h-Fe3O4 (Cmcm, No. 63), under an applied pressure of 10 GPa
functional: r2SCAN
remark: not the ground state
lattice constant a: 2.834 Å
lattice constant b: 9.555 Å
lattice constant c: 9.683 Å
density: 5.865 g/cm³
mean distance to the nearest neighbour: 2.000 Å
shortest distance from Fe to its first shell of neighbours: 1.957 Å
lab value: Fe3O4 (Fd-3m) at ambient pressure: density = 5.18 g/cm³ (298 K)

Fe3Pt (Pm-3n, No. 223), 120° magnetic order
functional: LDA
magnetic moment: 0.0 μB per atom
lab value: Fe3Pt (Cu3Au (L1_2) type, ordered, Pm-3m): saturation moment per atom = 2.2 μB (extrapolated to 0 K, magnetization)

Au2CuSn (Fm-3m), at 4 GPa
functional: LAK
density of states within about 0.2 eV of the Fermi level: 0.266 states/eV per atom
mean Fermi velocity: 9.545 10⁵ m/s

Cu2Sn2P3Sb (C2)
functional: MACE-MPA-0 (machine-learned potential)
lowest optical phonon at the zone centre (negative if imaginary): 64.34 cm⁻¹